Computed values

DFT-PBEsol predicts that the (110) surface of Ir2Ni in I4/mmm (9.5 Å film) has a DOS near EF (about ±0.2 eV) of 1.280 states/eV per atom.
hybrid DFT (HSE06) predicts that Ga4Cu2NiSr in R-3m has a DOS near EF (about ±0.2 eV) of 0.281 states/eV per atom.
DFT (r2SCAN) predicts that the (010) surface of Hf2WTiO8 in Cmm2 (10.1 Å film) has a DOS near EF (about ±0.2 eV) of 0.175 states/eV per atom.
r²SCAN+rVV10 predicts that a NiMgSi(110) slab in Pnma (10.1 Å thick) has a DOS near EF (about ±0.2 eV) of 0.447 states/eV per atom.
MS-PBEl gives a (001)-oriented film of In4RuLa (around 15 Å in thickness, indices relative to the ordered structure's axes, outermost In exchanged for Sn) a DOS near EF (about ±0.2 eV) of 0.403 states/eV per atom.
DFT-PBEsol gives a Bi5Sn2Sr4(001) slab in P2/m (9.9 Å thick) a DOS near EF (about ±0.2 eV) of 0.608 states/eV per atom.
DFT (LDA) predicts that a Pt5Fe(10-10) slab in P-62m (12.4 Å thick) has a DOS near EF (about ±0.2 eV) of 1.360 states/eV per atom, a DOS spin polarization near EF of -1.72 % and a highest spin magnetic moment among all atomic sites of 3.106 Bohr magnetons.
DFT (LDA) predicts that a ZnRh2Ba2(11-20) slab in R-3m (6.7 Å thick) has a DOS near EF (about ±0.2 eV) of 0.546 states/eV per atom.
r²SCAN+SOC predicts that Sc4Y in I4/mmm has a DOS near EF (about ±0.2 eV) of 1.918 states/eV per atom.
r²SCAN+SOC gives the (111) surface of CuSn2 in Fm-3m (11.1 Å film) (remark: doubtful) a DOS near EF (about ±0.2 eV) of 0.470 states/eV per atom.
HSEsol predicts that a W5Si3-type V5Si3(101) slab (8.4 Å thick) has a DOS near EF (about ±0.2 eV) of 0.426 states/eV per atom.
DFT-PBEsol predicts that a MnPrGe(100) slab in P4/nmm (4.0 Å thick) (remark: doubtful) has a DOS near EF (about ±0.2 eV) of 3.073 states/eV per atom.
HISS gives a MoTa(100) slab in C2/m (11.9 Å thick) (remark: doubtful) a DOS near EF (about ±0.2 eV) of 0.460 states/eV per atom.
SOGGA predicts that a Ga2Pt7Ba3(100) slab in C2/m (13.8 Å thick) has a DOS near EF (about ±0.2 eV) of 0.444 states/eV per atom.
DFT (r2SCAN) predicts that the (110) surface of YScCu2 in P4/mmm (9.4 Å film) (remark: doubtful) has a DOS near EF (about ±0.2 eV) of 0.949 states/eV per atom.
DFT (r2SCAN) predicts that the (010) surface of CoAsS in Pmn21 (9.1 Å film) has a DOS near EF (about ±0.2 eV) of 0.273 states/eV per atom.
vdW-DF2 predicts that a CoY3Te(110) slab in P2_1/m (10.4 Å thick) has a DOS near EF (about ±0.2 eV) of 1.015 states/eV per atom.
DFT (r2SCAN) predicts that a Zr2C(11-20) slab in R-3m (5.0 Å thick) has a DOS near EF (about ±0.2 eV) of 0.895 states/eV per atom.
hybrid DFT (HSE06) predicts that a Pd2Pt2Sr2P3(100) slab in I-4m2 (4.2 Å thick) has a DOS near EF (about ±0.2 eV) of 0.486 states/eV per atom.
DFT (r2SCAN) gives a (001)-oriented film of Pd2Ta (thickness: approx. 12 Å) (remark: doubtful) a DOS near EF (about ±0.2 eV) of 0.654 states/eV per atom.
hybrid DFT (HSE06) predicts that the (11-20) surface of BaCaIrGa in R3m (8.6 Å film) has a DOS near EF (about ±0.2 eV) of 0.515 states/eV per atom.
DFT (r2SCAN) predicts that the (100) surface of HfPtNiZn in I-4m2 (5.9 Å film) has a DOS near EF (about ±0.2 eV) of 0.684 states/eV per atom.
optB88-vdW gives the (100) surface of LaNiRuGe2 in I-4m2 (6.1 Å film) a DOS near EF (about ±0.2 eV) of 0.535 states/eV per atom.
DFT-PBEsol predicts that a SnInCu2(100) slab in Pmmn (6.1 Å thick) (remark: doubtful) has a DOS near EF (about ±0.2 eV) of 0.410 states/eV per atom.
vdW-DF predicts that a Pt2IrB2(100) slab in C2/m (12.1 Å thick) has a DOS near EF (about ±0.2 eV) of 0.444 states/eV per atom.
DFT (LDA) predicts that an InAg2Zr(110) slab in Fm-3m (7.1 Å thick) has a DOS near EF (about ±0.2 eV) of 0.710 states/eV per atom.
DFT (LDA) predicts that SrPd2P4 in I4/mmm has a DOS near EF (about ±0.2 eV) of 0.176 states/eV per atom.
HISS predicts that MoTa6 in R-3 has a DOS near EF (about ±0.2 eV) of 0.847 states/eV per atom.
DFT (r2SCAN) gives a (101) film of Co3Ni2Al5 (about 11 Å thick ({510} on the underlying cubic axes)) a DOS near EF (about ±0.2 eV) of 0.417 states/eV per atom, a DOS spin polarization near EF of 2.19 % and a highest spin magnetic moment among all atomic sites of 1.801 Bohr magnetons.
TM predicts that Y2IrNi in P21/m has a DOS near EF (about ±0.2 eV) of 0.617 states/eV per atom.
DFT (r2SCAN) predicts that a (100)-oriented film of Hf2Si (thickness: approx. 10 Å) has a DOS near EF (about ±0.2 eV) of 0.641 states/eV per atom.
DFT (r2SCAN) gives Sc2SiTe in R-3m a DOS near EF (about ±0.2 eV) of 0.155 states/eV per atom and an average band velocity magnitude at EF of 5.707 10⁵ m/s.